Calculations on hexagonal Dy$_{3}$FeGaSe$_{7}$ (#173) with DFT-r2SCAN yield a MFA critical temperature neglecting the 4f magnetic moments of 227 K and a Curie-Weiss temperature Θ$_{CW}$ (4f moments not included) of -235 K.
With DFT-r2SCAN, we obtain for triclinic AgO$_{14}$P$_{4}$Ru$_{2}$ (#2) (temperature: 300 K) a phonon frequency at which cumulative κ$_{lat}$ reaches 50% of the total of 134 cm-1.
Calculations on tetragonal AuHfIr (#107) with DFT-r2SCAN yield an absolute value of the nuclear quadrupole coupling constant of iridium of 714 MHz, a highest NQR transition frequency for Ir of 357 MHz, a V$_{zz}$ at the Au nucleus of -22.8 ×10²¹ V/m², an EFG asymmetry parameter η at the Au site of 0.00, an absolute value of the nuclear quadrupole coupling constant of gold of 302 MHz and a highest NQR transition frequency for Au of 151 MHz.
Calculations on Cl on O's site next to Hf on Al's site in α-Al2O3 (R-3c) with DFT-HSE06 (remark: Cl_O–Hf_Al(0) is lower with its parts further apart; another spin is within 0.1 eV) yield a total magnetic moment in charge state 0 of 2 μ_B.
With DFT-r2SCAN, we obtain for CaHgSi (Cmcm) an absolute value of the nuclear quadrupole coupling constant of mercury of 111 MHz and a highest NQR transition frequency for Hg of 61.0 MHz.
With GW (G0W0 from r2SCAN), we obtain for orthorhombic CuErS$_{2}$ (#62) (remark: 4f levels left out) a calculated min. direct gap of 2.94 eV.
Calculations on Ti3VCo2 (P4/mmm) with DFT-r2SCAN yield an A^U of 0.26.
With DD-RSH-CAM, we obtain for the point defect $\mathrm{W_{Ta}}$ in rhombohedral Na$_{2}$O$_{11}$Ta$_{4}$ (#167) (site 6b, x/a = 0, y/b = 0, z/c = 0) an E(3−/2−) - E$_{VBM}$ of 5.90 eV and an E$_{CBM}$ - E(3−/2−) of 0.30 eV.